Compound  System  Method  Remark  Electric quadrupole interaction constant C_Q(⁶⁷Zn) [MHz]
a-InGaZnO₄ (cooling rate 270 K/ps)  Zn atom (bonded to 5 O; 1.57 Å from the defect) at an O vacancy (charge +2; the missing O was bonded to 2 In and 2 Zn; nearest metals Zn at 1.6 Å, Zn at 1.9 Å, In at 2.5 Å, In at 2.6 Å and Ga at 3.0 Å)  HSE06 on r2SCAN geometries  such values missed their lab check; a learned potential made the glass; includes a lasting rearrangement of the glass  24.1